Calculated properties

β-Si3N4(0001) surface terminated with 6.0 NH2 and 6.0 NH per nm², band of the antisymmetric N-H stretch of hydrogen-bonded NH2 bonded to N (mixed with the N-H stretch of NH bonded to Mo and N; one mode per cell) at the reacting site after the step N-MoF5* + N2H4 → N-MoF4(NHNH2)* + HF (earlier: MoF6 binds at N-H and loses F as HF; one surface proton had also moved), supercell cross-section 1.5 nm²
functional: DFT (PBEsol)
remark: not checked against measurements; the product may have lower forms; rough, from few k-points
infrared intensity (per cell, summed over both in-plane directions): 120 km/mol

Si(100)-2×1 saturated with one OH and one H per dimer (OH groups aligned on one side of the row), band of the umbrella of CH3 bonded to C (mixed with the wag of CH2 bonded to C and N; 3 modes per cell) at the reacting site after the step O-H* + Hf(NEtMe)4 → O-Hf(NEtMe)3* + HNEtMe, supercell cross-section 1.2 nm²
functional: DFT (PBEsol)
remark: not checked against measurements; the product may have lower forms
infrared intensity (per cell, field normal to the surface): 10 km/mol

H-covered 4H-SiC(000-1) with bilayer steps, band of the bend of SiH bonded to three C (2 modes per cell) at the reacting site before the step SiH2(g) + H* → SiH3* (at a surface Si atom at a step's edge; with very narrow terraces), 2.6 nm² cell
functional: r²SCAN+rVV10
remark: not checked against measurements; less sure, as it couples to atoms that were held
infrared intensity (per cell, field normal to the surface): 19 km/mol

amorphous SiO2 with 4.1 OH per nm², band of the Si-O stretch of OH bonded to Si (mixed with the motion of the slab's own bonds; bend of OH bonded to Si; the lower in wavenumber of 2 such; one mode per cell) at the reacting site after the step O-H* + SiH3(NiPr2) → O-SiH3* + HNiPr2, 1.5 nm² cell
functional: r²SCAN+rVV10
remark: not checked against measurements; one small patch, and a learned potential made the glass; the product may have lower forms
infrared intensity (per cell, field normal to the surface): 3.1 km/mol

AlN(10-10) with all Al on-top sites singly occupied by NH2 and all N on-top sites by H, band of the rock of CH3 bonded to N (mixed with the Hf-N stretch of N bonded to two C and Hf; the 3rd highest in wavenumber of 3 such; one mode per cell) at the reacting site after the step N-H* + Hf(NMe2)4 → N-Hf(NMe2)3* + HNMe2, supercell cross-section 0.9 nm²
functional: DFT (PBEsol)
remark: not checked against measurements; the product may have lower forms; rough, from few k-points
infrared intensity (per cell, summed over both in-plane directions): 51 km/mol

hydroxylated α-Al2O3(0001) with a bridging OH density of 15.3 nm⁻², band of the antisymmetric Mo-F stretch of F bonded to Mo (the lower in wavenumber of 2 such; 2 modes per cell) at the reacting site after the step O-MoF5* + H2O → O-MoF4(OH)* + HF (earlier: MoF6 binds at O-H and loses F as HF), supercell cross-section 1.4 nm²
functional: r²SCAN+rVV10
remark: not checked against measurements; the product may have lower forms; less sure, as it couples to atoms that were held
infrared intensity (per cell, field normal to the surface): 42 km/mol

clean Si0.5Ge0.5(001)-2×1, band of the rock of SiH3 bonded to Si (mixed with the motion of the slab's own bonds; 2 modes per cell) at the reacting site after the step SiH4(g) → SiH3* + H* (at the two atoms of one dimer (bare Si and bare Si)), supercell cross-section 2.5 nm²
functional: r²SCAN+rVV10
remark: not checked against measurements; this method's intensities are noisy on Si and Ge, and weak ones by twofold or more; the product may have lower forms
infrared intensity (per cell, field normal to the surface): 2.7 km/mol